Simulation summary

α-cristobalite SiO₂(101) surface with 4.9 single silanol groups/nm², reaction Al-O-H* + ZrCl4 → Al-O-ZrCl3* + HCl (next cycle's ligand exchange; following O-H* + AlMe3 → O-AlMe2* + CH4 and then O-AlMe2* + H2O → O-AlMe(OH)* + CH4 and then O-AlMe(OH)* + H2O → O-Al(OH)2* + CH4; the grafted Al is bonded to one O and one OH of the surface), 1.63 nm² supercell
functional: rev-vdW-DF2//r²SCAN+rVV10
remark: r2SCAN+rVV10 missed its lab check on barriers; the starting surface has a lower form
activation energy from the adsorbed state: 0.98 eV
transition state energy E_TS referenced to the non-interacting reactants: -0.59 eV
reverse barrier height measured from the adsorbed product state: 0.22 eV
effective barrier with desorption included (largest climb from any state to a later one along the reaction path): 1.17 eV